Within r2SCAN+rVV10, Cs3 Sc1 Te3 (space group C2/m, #12) is found to have a mass density of 4.03 g cm⁻³, an energy relative to the most stable decomposition products of -9 meV per atom and a crystal binding energy relative to isolated atoms of 3.41 eV/atom.